crystal	space group	method	computed band gap [eV]
Ga₃Rh₂Ru	P4/mmm	HSE06	0.00